DFT results

[RPBE+D4] migration of Ag atoms through the bulk copper lattice (remark: the same calculation in r2SCAN missed its lab check): migration barrier of the pair of substitutional Ag and a vacancy on Cu sites = 0.82 eV